Within r2SCAN, triclinic SnGaAu [P$\bar{1}$] is found to have a calculated band gap with SOC of 0.00 eV.